DFT results

r²SCAN gives Ti3Zr4(0001) (space group P63/m) a work function φ of 4.20 eV. r²SCAN predicts that GeZr2(001) (space group I4/mcm) has a work function φ of 4.18 eV. DFT-LDA predicts that AgCu2La2(111) (space group Cmmm) has a work function φ of 3.28 eV. r²SCAN gives SbScZr2(212) (space group P42/mmc) a work function φ of 3.40 eV. GGA-PBEsol gives ReW3(110) (space group Fm-3m) a work function φ of 4.98 eV. r²SCAN predicts that Pd2SrTl2(013) (space group Pnma) has a work function φ of 3.55 eV. r²SCAN predicts that Fe3Ga2Mn4(01-1) (space group P-1) has a work function φ of 3.96 eV. r²SCAN gives C2GaV5(103) (space group Immm) a work function φ of 4.93 eV. r²SCAN predicts that the (210) facet of OsSi (osmium monosilicide) (space group Pm-3m) has a work function φ of 4.85 eV. r²SCAN predicts that BHfRh3(221) (space group Pm-3m) has a work function φ of 4.49 eV. r²SCAN predicts that IrZnZr2(331) (space group Fm-3m) has a work function φ of 3.83 eV. r²SCAN predicts that CuGa2In3Rh6(132) (space group Cmmm) has a work function φ of 4.63 eV. r²SCAN gives Hf2NTi(103) (space group Immm) a work function φ of 3.74 eV. r²SCAN predicts that NbNiSi(013) (space group Pnma) (spin-restricted) has a work function φ of 4.39 eV. GGA-PBEsol gives AlC4Sc3(100) (space group Immm) a work function φ of 3.72 eV. r²SCAN predicts that OsPtSc2(110) (space group Fm-3m) has a work function φ of 4.15 eV.